G0W0+BSE predicts that RbNaZnO<sub>2</sub> (space group I4mm) has a binding energy of the lowest direct exciton of 1.202 eV and a refractive index at 589 nm with excitons of 1.752. PBEsol+DMFT predicts that Li<sub>3</sub>RhO<sub>4</sub> (space group Cmmm) (+2% biaxial strain in (010), no Poisson relaxation) has a calculated band gap of 0.00 eV. DFT-r2SCAN predicts that GeHf<sub>2</sub>C<sub>3</sub> (space group P3m1) (remark: doubtful) has a static dielectric constant of 16.6. DFT-HSE06 gives CdZn4S3Te2 (space group Imm2) a calculated band gap of 1.56 eV. DFT-HSE06 gives Mg<sub>2</sub>CoSn (space group P6<sub>3</sub>/mmc) (uniaxial strain ∥ [11-20]: +1%) (remark: without LO-TO splitting) a highest zone-center phonon of 294 cm-1. evGW0@r²SCAN gives LiCaCO<sub>3</sub>F (space group P-6m2) a calculated band gap of 7.02 eV. GFN1-xTB (tight binding) gives Si<sub>3</sub>C (space group C2/m) ((001) biaxial strain, ε = +1.5%) a volume of 16.5 Å³/atom. DFT-PBEsol gives Pb<sub>6</sub>SSe<sub>5</sub> (space group C2/m) ((100) biaxial strain, ε = +1%) (remark: doubtful: the gap is so narrow that the bands may be crossed or inverted) a calculated smallest direct gap of 0.200 eV.